With rSCAN, we obtain for Ta2CrRu in Fm-3m a formation energy from the elements of -0.3 eV per atom.
With SCAN, we obtain for MnCo<sub>2</sub>Ni<sub>5</sub> in Cmmm, No. 65 (remark: doubtful: it includes the strain energy of another functional's geometry) a formation energy from the elements of -0.1 eV per atom.
Calculations on Zr<sub>2</sub>NbSnS<sub>8</sub> in P2/m, No. 10 with optB88-vdW (remark: doubtful: it includes the strain energy of another functional's geometry) yield a formation energy from the elements of -1.3 eV per atom.
With DFT-LDA, we obtain for InGaNSb in P3m1, No. 156 a formation energy from the elements of 0.0 eV per atom.
With OFR2, we obtain for Mg<sub>7</sub>Cd in P-6m2, No. 187 a formation energy from the elements of 0.0 eV per atom.
With PET-MAD-S 1.6 (machine-learned potential), we obtain for YScTe in P4/nmm a formation energy from the elements of -1.0 eV per atom.
With PET-OMAD-S (machine-learned potential), we obtain for AuSbTe in C2/c, No. 15 (remark: doubtful: it relaxed to a cell whose proportions differ from the given one's by over 8%) a formation energy from the elements of -0.1 eV per atom.
Calculations on CuSi in F-43m with SevenNet-0 (machine-learned potential) yield a formation energy from the elements of 0.6 eV per atom.